Computed values

GGA-PBEsol gives a neutral Ir vacancy (V<sub>Ir</sub>) in orthorhombic IrMoO<sub>5</sub> (Amm2, no. 38) (supercell size: 28 atoms) an avg. 1NN radial relaxation around the defect (+ outward, − inward) of 0.096 Å and a maximum host-atom displacement of 0.233 Å.
GGA-PBEsol gives a neutral Ru vacancy (V<sub>Ru</sub>) (site 2 of 2) in C14 Laves phase ZrRu<sub>2</sub> (supercell size: 36 atoms) an avg. 1NN radial relaxation around the defect (+ outward, − inward) of -0.040 Å and a maximum host-atom displacement of 0.041 Å.
GGA-PBEsol predicts that a V_Si⁰ center in Pt₁₀HgPbSi₂ (platinum mercury lead silicide) (Pmmm, no. 47) (28-atom cell) has an avg. 1NN radial relaxation around the defect (+ outward, − inward) of -0.081 Å and a maximum host-atom displacement of 0.087 Å.
GGA-PBEsol gives a neutral Al vacancy (V<sub>Al</sub>) (site 1 of 3) in rhombohedral ScAl<sub>3</sub>O<sub>6</sub> (R3, no. 146) (supercell size: 40 atoms) an avg. 1NN radial relaxation around the defect (+ outward, − inward) of 0.187 Å and a maximum host-atom displacement of 0.390 Å.
PBE+D3(BJ) predicts that a neutral W vacancy (V<sub>W</sub>) (next to 6 S) in hexagonal tungsten sulfide selenide (WSeS) (P-6m2, no. 187) (supercell size: 24 atoms) has an avg. 1NN radial relaxation around the defect (+ outward, − inward) of 0.023 Å and a maximum host-atom displacement of 0.081 Å.
r²SCAN predicts that neutral P on the Sb site (P<sub>Sb</sub>) in orthorhombic InGaPSb (Pmm2, no. 25) (supercell size: 32 atoms) has an avg. 1NN radial relaxation around the defect (+ outward, − inward) of -0.196 Å and a maximum host-atom displacement of 0.200 Å.
PBE+D3(BJ) gives a neutral S vacancy (V<sub>S</sub>) in hexagonal TaMoS<sub>2</sub>Te<sub>2</sub> (P-6m2, no. 187) (supercell size: 24 atoms) an avg. 1NN radial relaxation around the defect (+ outward, − inward) of 0.183 Å and a maximum host-atom displacement of 0.460 Å.
GGA-PBE predicts that a neutral N vacancy (V<sub>N</sub>) in hexagonal tungsten mononitride (WN) (P6<sub>3</sub>mc, no. 186) (supercell size: 36 atoms) has an avg. 1NN radial relaxation around the defect (+ outward, − inward) of -0.107 Å and a maximum host-atom displacement of 0.173 Å.
GGA-PBEsol predicts that a neutral Mg vacancy (4-fold site) in Mg2Ti3O8 (P63mc) (26-atom cell) has an avg. 1NN radial relaxation around the defect (+ outward, − inward) of 0.154 Å and a maximum host-atom displacement of 0.182 Å.
GGA-PBEsol gives a neutral Hf vacancy (V<sub>Hf</sub>) (site 1 of 2) in tetragonal ordered Hf<sub>0.75</sub>Zr<sub>0.25</sub>O<sub>2</sub> (I-42m, no. 121) (supercell size: 24 atoms) an avg. 1NN radial relaxation around the defect (+ outward, − inward) of 0.277 Å and a maximum host-atom displacement of 0.368 Å.
r²SCAN predicts that a neutral N vacancy (V<sub>N</sub>) (site 2 of 6) in orthorhombic ordered Sc<sub>0.5</sub>In<sub>0.5</sub>N (Pmm2, no. 25) (supercell size: 24 atoms) has an avg. 1NN radial relaxation around the defect (+ outward, − inward) of 0.046 Å and a maximum host-atom displacement of 0.120 Å.
GGA-PBE predicts that a neutral Mg vacancy (V<sub>Mg</sub>) in rhombohedral ordered Mg<sub>0.5</sub>Zn<sub>0.5</sub>O (R-3m, no. 166) (supercell size: 32 atoms) has an avg. 1NN radial relaxation around the defect (+ outward, − inward) of 0.141 Å and a maximum host-atom displacement of 0.172 Å.
r²SCAN predicts that a neutral W vacancy (V<sub>W</sub>) (site 2 of 7) in monoclinic TaW<sub>7</sub>N<sub>8</sub> (Pm, no. 6) (supercell size: 32 atoms) has an avg. 1NN radial relaxation around the defect (+ outward, − inward) of 0.052 Å and a maximum host-atom displacement of 0.152 Å.
r²SCAN gives a neutral Fe vacancy (V<sub>Fe</sub>) in orthorhombic CsFeS<sub>2</sub> (Imm2, no. 44) (supercell size: 32 atoms) an avg. 1NN radial relaxation around the defect (+ outward, − inward) of -0.049 Å and a maximum host-atom displacement of 0.184 Å.
GGA-PBEsol gives a neutral Ge vacancy in TiGeO4 (I41/a) (24-atom cell) an avg. 1NN radial relaxation around the defect (+ outward, − inward) of 0.155 Å and a maximum host-atom displacement of 0.168 Å.
LDA predicts that a neutral Zn vacancy (site 2 of 2) in Zn2GaAl3O8 (Cm) (28-atom cell) has an avg. 1NN radial relaxation around the defect (+ outward, − inward) of 0.092 Å and a maximum host-atom displacement of 0.123 Å.
GGA-PBE predicts that a neutral C vacancy (V<sub>C</sub>) in tetragonal hafnium monocarbide (HfC) (I4/mmm, no. 139) ((001)-oriented, in-plane biaxial strain of -0.8%, supercell size 32 atoms) has an avg. 1NN radial relaxation around the defect (+ outward, − inward) of 0.074 Å and a maximum host-atom displacement of 0.083 Å.
GGA-PBE gives a neutral As vacancy in zinc-blende InAs (F-43m) (32-atom cell) an avg. 1NN radial relaxation around the defect (+ outward, − inward) of -0.239 Å and a maximum host-atom displacement of 0.239 Å.
GGA-PBEsol gives a neutral C vacancy (V<sub>C</sub>) in siderite (ferrous carbonate) (R-3c, no. 167) (supercell size: 30 atoms) an avg. 1NN radial relaxation around the defect (+ outward, − inward) of 0.307 Å and a maximum host-atom displacement of 0.316 Å.
GGA-PBEsol predicts that a neutral Li vacancy (V<sub>Li</sub>) (next to 4 Li, 3 Mg and 3 Si) in rhombohedral Li<sub>4</sub>CaMgSi<sub>2</sub> (R3m, no. 160) (supercell size: 32 atoms) has an avg. 1NN radial relaxation around the defect (+ outward, − inward) of -0.276 Å and a maximum host-atom displacement of 0.977 Å.
GGA-PBEsol gives a neutral As vacancy (V<sub>As</sub>) (next to 1 Al and 3 Ga) in CuPt-ordered Ga<sub>0.5</sub>Al<sub>0.5</sub>As (supercell size: 28 atoms) an avg. 1NN radial relaxation around the defect (+ outward, − inward) of -0.283 Å and a maximum host-atom displacement of 0.305 Å.
GGA-PBE gives a neutral Al vacancy (V<sub>Al</sub>) (site 2 of 2) in trigonal GaAl<sub>2</sub>Sb<sub>3</sub> (P3m1, no. 156) (supercell size: 24 atoms) an avg. 1NN radial relaxation around the defect (+ outward, − inward) of -0.234 Å and a maximum host-atom displacement of 0.287 Å.
r²SCAN predicts that a neutral Al vacancy (V<sub>Al</sub>) in trigonal SrAlGeH (P3m1, no. 156) (supercell size: 36 atoms) has an avg. 1NN radial relaxation around the defect (+ outward, − inward) of 1.008 Å and a maximum host-atom displacement of 1.008 Å.
GGA-PBEsol gives neutral Pd on the Si site (Pd<sub>Si</sub>) in tetragonal PtPdSi (I-4m2, no. 119) (supercell size: 24 atoms) an avg. 1NN radial relaxation around the defect (+ outward, − inward) of 0.111 Å and a maximum host-atom displacement of 0.113 Å.
PBE+D3(BJ) gives neutral Se on the Ta site (Se<sub>Ta</sub>) (6-fold site) in monoclinic Ta<sub>2</sub>NbSe<sub>2</sub>Te<sub>4</sub> (Cm, no. 8) (supercell size: 27 atoms) an avg. 1NN radial relaxation around the defect (+ outward, − inward) of 0.012 Å and a maximum host-atom displacement of 0.476 Å.
GGA-PBEsol predicts that a neutral Te vacancy in zinc-blende CdTe (F-43m) (32-atom cell) has an avg. 1NN radial relaxation around the defect (+ outward, − inward) of -0.131 Å and a maximum host-atom displacement of 0.902 Å.
r²SCAN predicts that a neutral Ti vacancy (site 1 of 2) in ZrTi4N5 (C2/m) (30-atom cell) has an avg. 1NN radial relaxation around the defect (+ outward, − inward) of 0.089 Å and a maximum host-atom displacement of 0.149 Å.
GGA-PBEsol predicts that a neutral Ge vacancy in Sr2Ni2SiGe (Pmm2) (24-atom cell) has an avg. 1NN radial relaxation around the defect (+ outward, − inward) of 0.244 Å and a maximum host-atom displacement of 0.272 Å.
GGA-PBE predicts that neutral Al on the Ga site (Al<sub>Ga</sub>) (site 4 of 5) in trigonal Ga<sub>5</sub>AlN<sub>4</sub>P<sub>2</sub> (P3m1, no. 156) (supercell size: 36 atoms) has an avg. 1NN radial relaxation around the defect (+ outward, − inward) of -0.063 Å and a maximum host-atom displacement of 0.065 Å.
r²SCAN predicts that neutral As on the Ru site (As<sub>Ru</sub>) in marcasite-type ruthenium diarsenide (Pnnm, no. 58) (supercell size: 24 atoms) has an avg. 1NN radial relaxation around the defect (+ outward, − inward) of 0.129 Å and a maximum host-atom displacement of 0.164 Å.
GGA-PBE predicts that a neutral S vacancy (site 4 of 4) in Cd3S2Se (P3m1) (36-atom cell) has an avg. 1NN radial relaxation around the defect (+ outward, − inward) of -0.147 Å and a maximum host-atom displacement of 0.768 Å.
GGA-PBEsol predicts that a neutral Ta vacancy (V<sub>Ta</sub>) in tetragonal Li<sub>2</sub>BaTa<sub>2</sub>O<sub>7</sub> (I4/mmm, no. 139) (supercell size: 24 atoms) has an avg. 1NN radial relaxation around the defect (+ outward, − inward) of 0.091 Å and a maximum host-atom displacement of 0.240 Å.